amorphous HfO2 carrying chemisorbed O-Co(C5H5)* (from CoCp2 + O-H*, CpH eliminated), 6.7 OH per nm², reaction Co(C5H5)* + H2 → CoH* + CpH, 1.19 nm² cell / ωB97M-V//r²SCAN+rVV10 (remark: not checked against measurements; one patch of a glass that a learned potential made; the precursor's own reaction is doubtful; the reference surface relaxed to a lower form) / reaction energy (from the separated reactants to the adsorbed products) 0.91 eV / reaction energy (from the separated reactants to the separated products) 1.50 eV / desorption energy of the gaseous product 0.59 eV
bare (100) face of TiN, H2 adsorbed on a full inhibitor layer of 1,2,4-triazole (bound by triazole → C2H2N3* + ½ H2; 5.6 per nm²), 1.78 nm² cell / r²SCAN+rVV10 / change in the cell's dipole moment on adsorption (positive if its positive end points outward) 0.01 e Å / change in work function on adsorption -0.01 eV / zero-point correction to the adsorption energy 0.06 eV / harmonic entropy of adsorption (250 °C, 1 bar) -72 J/(mol K)
methylated amorphous SiO2 (a model of SiOCH), with 2.8 Si-CH3 and 1.4 OH per nm², reaction O-H* + Ru(EtCp)2 → O-Ru(EtCp)* + EtCpH (Ru(EtCp)2 = bis(ethylcyclopentadienyl)ruthenium) at a full inhibitor layer of (3-aminopropyl)triethoxysilane (bound by APTES + H* → SiC7H18NO2* + C2H6O; 0.7 per nm²), 1.45 nm² cell, gas at 10 Pa / transition-state theory on HSE06-D3(BJ)//r²SCAN+rVV10 (remark: not checked against measurements; one patch of a glass that a learned potential made; the slab may have a lower form; with estimated vibrations) / log10 of the rate constant of the reaction from the adsorbed state in s⁻¹ (250 °C) -13.8
(2×2)-O/Ru(0001) with 1/4 ML of O at hcp sites, reaction [C6H6N]H* + Ru(EtCp)2 → [C6H6N]Ru(EtCp)* + EtCpH (Ru(EtCp)2 = bis(ethylcyclopentadienyl)ruthenium) at a full inhibitor layer of aniline (bound by aniline → C6H6N* + ½ H2; 4.0 per nm²), less one molecule per cell,, 1.76 nm² cell, gas at 10 Pa / transition-state theory on r²SCAN+rVV10 (remark: not checked against measurements; with estimated vibrations) / log10 of the prefactor of the reaction from the adsorbed state in s⁻¹ (250 °C) 14.1 / log10 of the rate constant of the reaction from the adsorbed state in s⁻¹ (250 °C) -8.6
clean tungsten (110) surface, tetrakis(dimethylamido)hafnium adsorbed on a full inhibitor layer of FC6H4NH2 (bound by FC6H4NH2 → C6H5NF* + ½ H2; 2.7 per nm²), 1.48 nm² cell / transition-state theory on optB88-vdW//r²SCAN+rVV10 (remark: not checked against measurements; with estimated vibrations) / Arrhenius activation energy of molecular desorption (250 °C) 1.08 eV / log10 of the rate constant of molecular desorption in s⁻¹ (150 °C) 6.2 / log10 of the rate constant of molecular desorption in s⁻¹ (250 °C) 8.7 / log10 of the rate constant of molecular desorption in s⁻¹ (350 °C) 10.4